crystal & symmetry & case & functional & wave-like tunneling fraction of κ_L at 300 K from the HSE06 Boltzmann transport equation with one element's atomic mass altered [%] & 4ph share of the total scattering rate of heat-carrying phonons at 300 K (HSE06 phonon BTE, mass substitution on one element) [%] & Λ_50% of κ_L accumulation (300 K, BTE, HSE06, one element's mass changed) [nm] & a-axis lattice thermal conductivity at 300 K (BTE, HSE06, atomic mass of one element modified) [W/m-K] & lattice thermal conductivity along the b axis at 300 K from the Boltzmann transport equation in HSE06 with the atomic mass of one element changed [W/m-K] & c-axis κ_L at 300 K (HSE06, phonon BTE, one element's mass modified) [W/m-K] \\
\hline
AgInSeS & No. 24 & temperature: 300, mass of: S, mass: 79.0 & Boltzmann equation in the hybrid HSE06, with S's mass set to 79 & 8.59 & 28.9 & 57.6 & 1.05 & 1.38 & 1.42 \\
Sc₂ZrO₅ & No. 36 & temperature: 300, mass of: Zr, mass: 47.9 & Boltzmann equation in the hybrid HSE06, with Zr's mass set to 47.9 & 4.04 & 6.6 & 72.8 & 13.87 & 12.40 & 15.79 \\
Nd2Pt2O7 & Fd-3m & temperature: 300, mass of: Pt, mass: 118.7 & Boltzmann equation in the hybrid HSE06, with Pt's mass set to 118.7 & 3.90 & 6.1 & 187.3 & 13.59 & 13.59 & 13.59 \\
BeSiP₂ & No. 122 & temperature: 300, mass of: Be, mass: 28.0 & Boltzmann equation in the hybrid HSE06, with Be's mass set to 28 & 0.53 & 5.3 & 223.4 & 93.59 & 93.59 & 95.40 \\
ordered CdSiAs₁.₅P₀.₅ & No. 5 & temperature: 300, mass of: P, mass: 75.0 & Boltzmann equation in the hybrid HSE06, with P's mass set to 75 & 0.94 & 12.0 & 261.1 & 8.08 & 8.89 & 9.36 \\
magnesium tetraphosphide (MgP₄) & No. 14 & temperature: 300, grain: 20, mass of: Mg, mass: 112.4 & Boltzmann equation in the hybrid HSE06, with Mg's mass set to 112.4 & 1.71 & 12.6 & 98.4 & 4.19 & 5.02 & 5.20 \\
cristobalite-type phosphoryl nitride & No. 24 & temperature: 300, mass of: O, mass: 64.0 & Boltzmann equation in the hybrid HSE06, with O's mass set to 64 & 0.42 & 9.6 & 33.1 & 24.60 & 33.09 & 23.61 \\
MgCd₂Te₃ & No. 44 & temperature: 300, grain: 20, mass of: Mg, mass: 112.4 & Boltzmann equation in the hybrid HSE06, with Mg's mass set to 112.4 & 1.48 & 21.9 & 193.9 & 6.66 & 6.32 & 6.46 \\
MgHg4Te5 & I-4 & temperature: 300, mass of: Mg, mass: 200.6 & Boltzmann equation in the hybrid HSE06, with Mg's mass set to 200.6 & 7.47 & 38.5 & 68.5 & 1.26 & 1.26 & 1.15 \\
Ti3O3N2 & Cmcm & temperature: 300, grain: 20, mass of: Ti, mass: 91.2 & Boltzmann equation in the hybrid HSE06, with Ti's mass set to 91.2 & 5.85 & 7.9 & 58.2 & 10.49 & 7.67 & 9.92 \\
ordered Mg₀.₅Cd₀.₅GeP₂ & No. 82 & temperature: 300, mass of: Mg, mass: 65.4 & Boltzmann equation in the hybrid HSE06, with Mg's mass set to 65.4 & 0.00 & 10.0 & 378.6 & 17.57 & 17.57 & 17.41 \\
NaScSnO₄ & No. 26 & temperature: 300, mass of: Sc, mass: 118.7 & Boltzmann equation in the hybrid HSE06, with Sc's mass set to 118.7 & 7.12 & 10.6 & 25.8 & 11.66 & 4.19 & 3.76 \\
Cu₂CdSiTe₂S₂ & No. 5 & temperature: 300, mass of: Cd, mass: 65.0 & Boltzmann equation in the hybrid HSE06, with Cd's mass set to 65 & 2.36 & 13.5 & 112.5 & 3.52 & 3.76 & 3.78 \\
BaHo2O4 & Pnma & temperature: 300, mass of: O, mass: 38.4 & Boltzmann equation in the hybrid HSE06, with O's mass set to 38.4 & 10.64 & 6.1 & 25.2 & 2.81 & 6.02 & 2.61 \\
RbMoSbO6 & Ima2 & temperature: 300, mass of: Rb, mass: 268.0 & Boltzmann equation in the hybrid HSE06, with Rb's mass set to 268 & 19.98 & 9.3 & 4.0 & 2.48 & 1.95 & 1.41 \\
monoclinic scandium oxide fluoride & No. 14 & temperature: 300, grain: 20, mass of: Sc, mass: 91.2 & Boltzmann equation in the hybrid HSE06, with Sc's mass set to 91.2 & 7.34 & 5.7 & 13.2 & 5.00 & 6.63 & 7.96 \\